Compound & Space group & System & Functional & Remark & Result \\
\hline
GaInO4Zn & R3m, no. 160 & substitutional Ca impurity at the In site (CaIn) & DFT (r2SCAN) & - & no. of unpaired e⁻ (charge +1) 0.0 \\
ordered In0.25Al0.75As & P-43m, no. 215 & substitutional Ir impurity at the Al site (IrAl), atomically ordered alloy & DFT (r2SCAN) & the spin is unsure & no. of unpaired e⁻ (charge +2) 0.0; no. of unpaired e⁻ (charge +1) 1; Ir local moment for q = +1 (PAW sphere) 0.44 μB \\
zinc-blende GaP & - & interstitial Pt atom (Pt_i) & DFT (r2SCAN) & the spin is unsure; a lower state may be missing & no. of unpaired e⁻ (charge +2) 0.0; no. of unpaired e⁻ (charge +1) 1; no. of unpaired e⁻ (charge 0) 0.0; Pt local moment for q = +1 (PAW sphere) 0.18 μB \\
ordered ZnSe0.25S0.75 & P-43m, no. 215 & interstitial C atom (C_i), atomically ordered alloy & DFT (r2SCAN) & the spin is unsure; a lower state may be missing & no. of unpaired e⁻ (charge +2) 0.0; no. of unpaired e⁻ (charge +1) 1; no. of unpaired e⁻ (charge 0) 2; no. of unpaired e⁻ (charge -1) 1; C local moment for q = +1 (PAW sphere) 0.19 μB; C local moment for q = 0 (PAW sphere) 0.60 μB \\
YAG (Y3Al5O12) & Ia-3d & Fe on Al's site, on the 24d site with 4 O neighbours at a mean 1.77 Å & DFT (r2SCAN) & - & no. of unpaired e⁻ (charge +3) 2; no. of unpaired e⁻ (charge +2) 3; no. of unpaired e⁻ (charge +1) 4; no. of unpaired e⁻ (charge 0) 5; no. of unpaired e⁻ (charge -1) 4; no. of unpaired e⁻ (charge -2) 3 \\
hexagonal MoTe2 & - & interstitial W atom (W_i) & r2SCAN+rVV10 & the spin is unsure; a lower state may be missing & no. of unpaired e⁻ (charge +2) 0.0; no. of unpaired e⁻ (charge +1) 1; no. of unpaired e⁻ (charge -1) 1; W local moment for q = +1 (PAW sphere) 0.18 μB; W local moment for q = -1 (PAW sphere) 0.08 μB \\
luzonite Ga0.75Al0.25As & - & interstitial Pt atom (Pt_i), atomically ordered alloy & DFT (r2SCAN) & the spin is unsure; a lower state may be missing & no. of unpaired e⁻ (charge +1) 1; no. of unpaired e⁻ (charge 0) 0.0; Pt local moment for q = +1 (PAW sphere) 0.22 μB \\
ordered inverse spinel O4SnZn2 & P4122, no. 91 & substitutional Ta impurity at the Zn site (TaZn), Wyckoff 4a site, 6-fold coordinated by O, mean neighbour distance 2.13 Å & DFT (r2SCAN) & a lower state may be missing; the spin is unsure & no. of unpaired e⁻ (charge +3) 0.0; no. of unpaired e⁻ (charge +2) 1 \\